Simulation summary

- KCaP in P4/nmm, no. 129: r2SCAN net magnetization 0.0 μB per atom